[transition-state theory on rev-vdW-DF2//r²SCAN+rVV10] H:Si(100)-2×1 with both atoms of every dimer singly terminated, reaction Si-H* + AlMeCl2 → Si-AlCl2* + CH4 (ligand exchange on a hydrogen-ended surface), 1.18 nm² cell (remark: not checked against measurements): log10 of the pseudo-first-order rate constant (s⁻¹) for reaction of a free site with the gas at 1 Torr and 100 °C = -8.0, log10 of the pseudo-first-order rate constant (s⁻¹) for reaction of a free site with the gas at 1 Torr and 200 °C = -6.1, log10 of the pseudo-first-order rate constant (s⁻¹) for reaction of a free site with the gas at 1 Torr and 300 °C = -4.8, log10 of the pseudo-first-order rate constant (s⁻¹) for reaction of a free site with the gas at 1 Torr and 400 °C = -3.9, decadic logarithm of the unimolecular rate constant (s⁻¹) for reaction of the adsorbed complex at 100 °C = -4.7, decadic logarithm of the unimolecular rate constant (s⁻¹) for reaction of the adsorbed complex at 200 °C = -1.1
[transition-state theory on rev-vdW-DF2//r²SCAN+rVV10] (111) surface of germanium with every outermost atom terminated by a single hydrogen atom, etch step (*Ge)Ge(OH)3 + H2O(g) → *GeH + Ge(OH)4(g) (H2O breaking the last Ge-Ge back bond; once the site has reacted with 2 H2O), 1.25 nm² cell (remark: r2SCAN+rVV10 missed its lab check on barriers): log₁₀[r(1 Torr, 25 °C)/s⁻¹] for reaction from the gas phase (r per free site) = -17.1, log₁₀[r(1 Torr, 250 °C)/s⁻¹] for reaction from the gas phase (r per free site) = -9.0, log₁₀[r(1 Torr, 600 °C)/s⁻¹] for reaction from the gas phase (r per free site) = -4.6, decadic logarithm of the barrier-crossing rate constant in s⁻¹ from the adsorbed state at 25 °C = -13.5, decadic logarithm of the barrier-crossing rate constant in s⁻¹ from the adsorbed state at 250 °C = -2.6, decadic logarithm of the barrier-crossing rate constant in s⁻¹ from the adsorbed state at 600 °C = 3.1
[transition-state theory on HSE06-D3(BJ)//r²SCAN+rVV10] (101) surface of α-cristobalite SiO₂ with 4.9 Q³ silanols per nm², reaction O-Si(NMe2)3* + H2O → O-Si(NMe2)2(OH)* + HNMe2 (co-reactant's ligand exchange; following O-H* + Si(NMe2)4 → O-Si(NMe2)3* + HNMe2; the grafted Si is bonded to one O of the surface), 1.63 nm² cell (remark: r2SCAN+rVV10 missed its lab check on barriers): log10 of the pseudo-first-order rate constant (s⁻¹) for reaction of a free site with the gas at 1 Torr and 100 °C = -7.9, log10 of the pseudo-first-order rate constant (s⁻¹) for reaction of a free site with the gas at 1 Torr and 200 °C = -6.1, log10 of the pseudo-first-order rate constant (s⁻¹) for reaction of a free site with the gas at 1 Torr and 300 °C = -4.8, log10 of the pseudo-first-order rate constant (s⁻¹) for reaction of a free site with the gas at 1 Torr and 400 °C = -4.0, decadic logarithm of the unimolecular rate constant (s⁻¹) for reaction of the adsorbed complex at 100 °C = -5.7, decadic logarithm of the unimolecular rate constant (s⁻¹) for reaction of the adsorbed complex at 200 °C = -2.1
[transition-state theory on HSE06-D3(BJ)//r²SCAN+rVV10] α-Al₂O₃(0001) bearing 15.3 bridging OH per nm² (hydroxylated), reaction O-H* + BF3 → O-BF2* + HF (first ligand exchange), 1.37 nm² cell (remark: r2SCAN+rVV10 missed its lab check on barriers; a higher saddle may lie on the way; the products lie above the transition state): log10 of the pseudo-first-order rate constant (s⁻¹) for reaction of a free site with the gas at 1 Torr and 400 °C = 3.1, decadic logarithm of the unimolecular rate constant (s⁻¹) for reaction of the adsorbed complex at 100 °C = -2.5, decadic logarithm of the unimolecular rate constant (s⁻¹) for reaction of the adsorbed complex at 200 °C = 0.8, decadic logarithm of the unimolecular rate constant (s⁻¹) for reaction of the adsorbed complex at 300 °C = 2.9, decadic logarithm of the unimolecular rate constant (s⁻¹) for reaction of the adsorbed complex at 400 °C = 4.5
[transition-state theory on HSE06-D3(BJ)//r²SCAN+rVV10 with a ωB97M-V cluster correction] β-Si3N4(0001) with 6.0 NH2 and 6.0 NH per nm², reaction N-SiH(NMe2)2* + NH2 → N-SiH(NMe2)(NMeCH2)* + NH3 (hydrogen abstraction by a radical; following N-H* + SiH(NMe2)3 → N-SiH(NMe2)2* + HNMe2; the grafted Si is bonded to one NH of the surface), 1.50 nm² cell (remark: not checked against measurements; a lower path may exist): log10 of the pseudo-first-order rate constant (s⁻¹) for reaction of a free site with the gas at 1 Torr and 100 °C = 1.3, log10 of the pseudo-first-order rate constant (s⁻¹) for reaction of a free site with the gas at 1 Torr and 200 °C = 1.7, log10 of the pseudo-first-order rate constant (s⁻¹) for reaction of a free site with the gas at 1 Torr and 300 °C = 2.0, log10 of the pseudo-first-order rate constant (s⁻¹) for reaction of a free site with the gas at 1 Torr and 400 °C = 2.3
[transition-state theory on rev-vdW-DF2//r²SCAN+rVV10] (100)-oriented Si₀.₅Ge₀.₅ with a 2×1 surface whose dimer atoms each carry one Cl, etch step Cl2(g) → Cl (held as an anion, near the surface but with no covalent bond to it) + Cl (on the site's neighbour Ge and the site's own Si), with the surface's Ge-Si (the named bond) parted (the first reaction of Cl2 near the Si-Ge dimer bond of (*Ge)2(*GeCl)SiCl), near the site: one Ge that starts bonded to Cl at 2.16, Si at 2.40, Si at 2.41 and Si at 2.46 Å, 1.22 nm² cell (remark: r2SCAN+rVV10 missed its lab check on barriers; another bond may react more easily; one random arrangement of the alloy): log₁₀[r(1 Torr, 25 °C)/s⁻¹] for reaction from the gas phase (r per free site) = -2.0, log₁₀[r(1 Torr, 250 °C)/s⁻¹] for reaction from the gas phase (r per free site) = -0.1, log₁₀[r(1 Torr, 600 °C)/s⁻¹] for reaction from the gas phase (r per free site) = 1.0, decadic logarithm of the barrier-crossing rate constant in s⁻¹ from the adsorbed state at 25 °C = 4.4, decadic logarithm of the barrier-crossing rate constant in s⁻¹ from the adsorbed state at 250 °C = 7.5